Simulation summary

According to LDA, the (010) surface of ordered Ga₀.₆Al₀.₄P₀.₈Sb₀.₂ [Cm] (5.9-Å-thick slab) has an electron affinity of 5.09 eV.